Simulation summary

Q: What does hybrid DFT (HSE06) give for a Mn(Cu) center in Cu3CsO2 in P-3m1 (1 in 18)?
A: The substitution energy is -0.30 eV.

Q: What does hybrid DFT (HSE06) give for the (10-10) surface of CsMgBr3 in P63/mmc (19.6 Å film)?
A: The mean distance to the nearest neighbour is 2.892 Å, the distance between the film's outermost nuclei is 17.63 Å and the shortest distance between two atoms is 2.643 Å.

Task: estimate the DFT (r2SCAN) result for YSb15 in R3m.
Answer: lattice constant a 8.698 Å and lattice constant c 22.81 Å

Task: estimate the HISS result for Cd8Sr4CaBa3 in R3m.
Answer: computed band gap 0.00 eV

Task: estimate the DFT (r2SCAN) result for BiLa3S2 in P-3m1.
Answer: volume 29.0 Å³/atom

Task: estimate the HSE12s result for a (110) slab of AlRuMo in I4mm (4.2 Å film).
Answer: computed band gap 0.00 eV

Task: estimate the DFT (LDA) result for a (10-10) slab of CuMgP in P6_3mc (6.8 Å film).
Answer: electron affinity 4.58 eV

Task: estimate the rev-vdW-DF2 result for a (100) slab of IrLaMgGe2 in I-4m2 (10.4 Å film) (remark: doubtful: it includes the strain energy of another functional's geometry).
Answer: surface energy 1.36 J/m2